Calculated properties

monoclinic ordered Hf$_{2}$In$_{0.5}$Ga$_{0.5}$ [C2/m] / PET-OMat-S (machine-learned potential) / formation enthalpy -0.22 eV/atom
trigonal V$_{2}$Cr$_{2}$GaSnC$_{2}$ [P3m1], SL with (m, n) = (1, 1) / PBEsol / formation enthalpy -0.29 eV/atom
tetragonal Cd$_{4}$Ag [I4/m] / MS-PBEl / formation enthalpy 0.00 eV/atom
tetragonal TaVSi$_{4}$ [P4/mmm], SL with (m, n) = (1, 1) / r²SCAN / formation enthalpy -0.36 eV/atom
tetragonal SrPtSnSiGe [P4mm], SL with (m, n) = (1, 1) / PBEsol / formation enthalpy -0.66 eV/atom
tetragonal La$_{2}$Ir$_{3}$NiAs$_{2}$P$_{2}$ [P$\bar{4}$m2], SL with (m, n) = (1, 1) / MS-PBEl (remark: doubtful: it includes the strain energy of another functional's geometry) / formation enthalpy -0.87 eV/atom
orthorhombic LaAuInGa$_{2}$ [Imm2] / r²SCAN / formation enthalpy -0.69 eV/atom
TaMo4 [I4/m] / PBEsol / formation enthalpy -0.10 eV/atom
rhombohedral ordered Ba$_{1.5}$Sr$_{1.5}$SnO [R$\bar{3}$m], SL with (m, n) = (1, 1) / r²SCAN / formation enthalpy -1.66 eV/atom
rhombohedral ordered Ga$_{0.5}$Al$_{0.25}$In$_{0.25}$O [R$\bar{3}$m], SL with (m, n) = (2, 2) / LDA (remark: doubtful: it includes the strain energy of another functional's geometry) / formation enthalpy -1.90 eV/atom
trigonal ordered Si$_{0.5}$Ge$_{0.5}$S$_{2}$ [P$\bar{3}$m1], SL with (m, n) = (1, 1) / PET-OMAD-S+D3(BJ) (machine-learned potential) / formation enthalpy -0.62 eV/atom
Cr4Mn6AlIn [P4/mmm], 1 + 1 superlattice / MS2 (remark: doubtful: it includes the strain energy of another functional's geometry) / formation enthalpy 0.04 eV/atom
orthorhombic BaAg$_{2}$ZnGe [Imm2] / r²SCAN / formation enthalpy -0.25 eV/atom
monoclinic ordered GePoTe$_{0.5}$S$_{0.5}$ [Pm], SL with (m, n) = (1, 1) / OFR2 (remark: doubtful: it includes the strain energy of another functional's geometry) / formation enthalpy -0.01 eV/atom
hexagonal ordered Hf$_{2}$OsAl$_{1.5}$In$_{1.5}$ [P$\bar{6}$m2], SL with (m, n) = (1, 1) / MS0 / formation enthalpy -0.27 eV/atom
LN-type zinc metatitanate / SCAN (remark: doubtful: it includes the strain energy of another functional's geometry) / formation enthalpy -2.69 eV/atom; vs experiment: ZnTiO3 (R-3): formation enthalpy -309.1 kcal/mol (298 K)
trigonal ordered RbIn$_{0.5}$Ga$_{0.5}$AsH [P3m1], SL with (m, n) = (1, 1) / optB88-vdW (remark: doubtful: it includes the strain energy of another functional's geometry) / formation enthalpy -0.46 eV/atom
orthorhombic Y$_{2}$Fe$_{2}$In [Cmmm] / HSE06 / formation enthalpy 0.33 eV/atom
CsAg2IBrCl [Pmmn], 2 + 2 superlattice / r²SCAN / formation enthalpy -1.06 eV/atom
HfZrW2Si2 [Fmm2] / PET-OMat-S (machine-learned potential) / formation enthalpy -0.42 eV/atom
orthorhombic La$_{2}$TeSO$_{2}$ [Aem2], SL with (m, n) = (2, 2) / LAK (remark: doubtful: it includes the strain energy of another functional's geometry) / formation enthalpy -2.80 eV/atom
rhombohedral ordered SnPbS$_{0.5}$Se$_{0.5}$Te [R3m], SL with (m, n) = (2, 2) / PBEsol / formation enthalpy -0.40 eV/atom
tetragonal TiNi$_{2}$Si$_{2}$ [I4/mmm] / HSE06 (remark: doubtful: it includes the strain energy of another functional's geometry) / formation enthalpy -0.66 eV/atom
orthorhombic HfTaW$_{2}$Si$_{2}$ [Fmm2] / PBEsol / formation enthalpy -0.42 eV/atom
PdPtAuZn [P4/mmm], 1 + 1 superlattice / optB86b-vdW (remark: doubtful: it includes the strain energy of another functional's geometry) / formation enthalpy -0.28 eV/atom
rhombohedral BaAg$_{2}$Ga [R$\bar{3}$m] / r²SCAN / formation enthalpy -0.27 eV/atom
full-Heusler CrCo$_{2}$In / WC / formation enthalpy 0.17 eV/atom
Zr2TaSb [P4/mmm] / PBEsol / formation enthalpy -0.38 eV/atom
monoclinic Ni$_{3}$Cu [C2/m] / LDA (remark: doubtful: it includes the strain energy of another functional's geometry) / formation enthalpy 0.04 eV/atom
orthorhombic LaYScGaC [Pmmm], SL with (m, n) = (1, 1) / PET-OMAD-S (machine-learned potential) / formation enthalpy -0.40 eV/atom
hexagonal AgPtB [P$\bar{6}$m2], SL with (m, n) = (2, 2) / PET-OMat-S (machine-learned potential) / formation enthalpy 0.28 eV/atom
AuF2 [Immm] / RPA@r2SCAN / formation enthalpy -0.67 eV/atom